The band of the O-H stretch of hydrogen-bonded OH bonded to Si (one mode per cell) at the reacting site after the step O-HfCl(OH)2* + H2O → O-Hf(OH)3* + HCl (earlier: HfCl4 binds at O-H and loses Cl as HCl, then H2O replaces the grafted group's Cl with OH, releasing HCl (twice)) on α-cristobalite SiO₂(101) surface with 4.9 single silanol groups per nm² (lateral cell size 1.6 nm²) was studied in rev-vdW-DF2 (remark: such values missed their lab check in r2SCAN+rVV10; the product may have lower forms), where its ν̃_harm equals 3199 cm⁻¹.